{"compound": "α-aluminum(III) oxide", "system": "vacant oxygen site complexed with silicon replacing aluminum (VO–SiAl), charge +1, atom: Al with 5 O at 1.85 to 1.96 Å, 1.9 Å from the defect", "method": "HSE06 ΔSCF on r²SCAN geometries", "remark": "such values missed their lab check, which had only other elements", "binding-energy shift of the Al 2p photoemission peak from its position in the defect-free material [eV]": 0.25}
{"compound": "2H-aluminium nitride", "system": "vacant nitrogen site complexed with boron replacing aluminum (VN–BAl), charge +3, atom: Al with 4 N at 1.82 to 2.21 Å and 2 Al at 2.64 Å, 2.6 Å from the defect", "method": "PBEsol ΔSCF on r²SCAN geometries", "remark": "such values missed their lab check, which had only other elements", "binding-energy shift of the Al 2p photoemission peak from its position in the defect-free material [eV]": 1.64}
{"compound": "Al₂O₃ on the cation-terminated (001) face of In₀.₅Ga₀.₅As", "system": "Al atom (bonded to 5 O at 1.74 to 2.13 Å; 3.5 Å from the defect's centre; 5.2 Å into the amorphous Al2O3 from the interface) at an O vacancy (charge +2; 5.8 Å into the amorphous Al2O3 from the interface) in a stack", "method": "HSE06 ΔSCF", "remark": "atoms' shifts narrowly missed their lab check; one small model of the interface; the alloy is an ordered stand-in; atoms move off their sites; the frozen core made Al's shifts 12% off in test molecules", "ΔEB(Al 2p) referenced to the average line position inside the a-Al₂O₃ layer without the defect [eV]": 0.51}
{"compound": "amorphous SiO₂ with an amorphous Al₂O₃ overlayer", "system": "Al atom (bonded to 5 O at 1.70 to 2.14 Å; 0.1 Å into the amorphous Al2O3 from the interface) in a stack", "method": "PBEsol ΔSCF on HSE06 geometries", "remark": "atoms' shifts narrowly missed their lab check; one small model of the interface; the frozen core made Al's shifts 12% off in test molecules", "aluminum 2p binding energy minus its average over the interior of the amorphous Al₂O₃ layer [eV]": 0.33, "initial-state shift ΔEB of the Al 2p level relative to its mean in the interior of the amorphous Al₂O₃ [eV]": 0.23, "core-hole screening contribution to the Al 2p shift with respect to the average line in the interior of the amorphous Al₂O₃ [eV]": 0.10}
{"compound": "Al₂O₃ on the Ga-terminated GaAs(001) surface", "system": "Al atom (bonded to 5 O at 1.82 to 1.93 Å; 6.4 Å into the amorphous Al2O3 from the interface) in a stack", "method": "PBEsol ΔSCF on HSE06 geometries", "remark": "atoms' shifts narrowly missed their lab check; one small model of the interface; the frozen core made Al's shifts 12% off in test molecules", "aluminum 2p binding energy minus its average over the interior of the amorphous Al₂O₃ layer [eV]": 0.84, "initial-state shift ΔEB of the Al 2p level relative to its mean in the interior of the amorphous Al₂O₃ [eV]": 0.84, "core-hole screening contribution to the Al 2p shift with respect to the average line in the interior of the amorphous Al₂O₃ [eV]": 0.00}
{"compound": "amorphous ZrO2 on amorphous Al2O3", "system": "Al atom (bonded to 1 H at 1.61 Å and 4 O at 1.79 to 1.96 Å; bonded to the added H; 1.1 Å into the amorphous Al2O3 from the interface) at interstitial H (charge -1; 2.0 Å into the amorphous Al2O3 from the interface) in a stack", "method": "PBEsol ΔSCF on HSE06 geometries", "remark": "atoms' shifts narrowly missed their lab check; one small model of the interface; includes a wider rearrangement of the stack; the frozen core made Al's shifts 12% off in test molecules", "XPS binding-energy shift of Al 2p from the same atom's defect-free value [eV]": -0.97, "initial-state Al 2p binding energy shift relative to the same atom in the defect-free structure [eV]": -0.85, "final-state contribution to the Al 2p core-level shift relative to the same atom without the defect [eV]": -0.12}
{"compound": "HfZrO4", "space_group": "Pc", "system": "Al on Zr's site next to a vacancy of O, polar orthorhombic phase, Hf and Zr in alternate (001) planes, charge -1, on the O site with 2 Hf at 2.12 to 2.24 Å and 2 Zr at 2.15 to 2.26 Å, atom: Al with 6 O at 1.90 to 2.13 Å, part of the defect", "method": "PBEsol ΔSCF on r²SCAN geometries", "remark": "such values missed their lab check, which had only other elements", "Al 2p XPS chemical shift vs. Al on the Hf site (q = -1) [eV]": -0.23}
{"compound": "amorphous Al2O3 between W(110) electrodes", "system": "Al atom (bonded to 3 O at 1.76 to 2.05 Å and 2 W at 2.62 to 3.13 Å; 2.3 Å into the amorphous Al2O3 from the electrode's outer plane) in a stack", "method": "PBEsol ΔSCF on r²SCAN geometries", "remark": "atoms' shifts narrowly missed their lab check; one small model of the interface; the stack has a lower, rebuilt form; the shift's zero is unsure by a few tenths of an eV; the frozen core made Al's shifts 12% off in test molecules", "Al 2p binding energy shift relative to the average in amorphous Al₂O₃ at 3 to 5.5 Å from the metal [eV]": -1.42, "initial-state term of ΔEB(Al 2p) relative to the mean EB at 3–5.5 Å from the metal in the a-Al₂O₃ [eV]": -0.60, "Al 2p final-state shift vs. the mean BE in a-Al₂O₃ at 3–5.5 Å from the metal [eV]": -0.82}
{"compound": "orthorhombic Hf₀.₅Zr₀.₅O₂(100)/amorphous Al₂O₃ stack", "system": "Al atom (bonded to 5 O at 1.81 to 1.98 Å; 2.3 Å into the amorphous Al2O3 from the interface) in a stack", "method": "HSE06 ΔSCF", "remark": "atoms' shifts narrowly missed their lab check; one small model of the interface; the alloy is an ordered stand-in; the frozen core made Al's shifts 12% off in test molecules", "aluminum 2p binding energy minus its average over the interior of the amorphous Al₂O₃ layer [eV]": 0.58}
{"compound": "B1 magnesium monoxide", "system": "hydrogen at an interstitial site complexed with aluminum replacing magnesium (Hᵢ–Al_Mg), charge 0, atom: Al with 6 O at 1.79 to 2.02 Å, part of the defect", "method": "r²SCAN ΔSCF", "remark": "such values missed their lab check, which had only other elements", "Al 2p XPS chemical shift vs. Al on the Mg site (q = +1) [eV]": -0.76, "initial-state contribution to the Al 2p core-level shift relative to substitutional Al on the Mg site in charge state +1 [eV]": -0.76, "final-state screening term in ΔEB(Al 2p) relative to Al_Mg(q = +1) [eV]": 0.00}
{"compound": "Al₂O₃/Si(001)", "system": "Al atom (bonded to 5 O at 1.78 to 1.97 Å; 1.9 Å into the amorphous Al2O3 from the interface) in a stack", "method": "r²SCAN ΔSCF on HSE06 geometries", "remark": "atoms' shifts narrowly missed their lab check; one small model of the interface; the frozen core made Al's shifts 12% off in test molecules", "aluminum 2p binding energy minus its average over the interior of the amorphous Al₂O₃ layer [eV]": -0.09}
{"compound": "4H-carborundum", "system": "vacant carbon site complexed with aluminum replacing silicon (VC–AlSi), 4H polytype, charge +1, on the C site with 4 Si at 1.89 Å and the Si site with 4 C at 1.88 to 1.89 Å, atom: Al with 3 C at 1.93 Å, part of the defect", "method": "r²SCAN ΔSCF", "remark": "such values missed their lab check, which had only other elements", "Al 2p XPS chemical shift vs. Al on the Si site (q = -1) [eV]": 1.56, "initial-state contribution to the Al 2p core-level shift relative to substitutional Al on the Si site in charge state -1 [eV]": 1.68, "final-state screening term in ΔEB(Al 2p) relative to Al_Si(q = -1) [eV]": -0.12}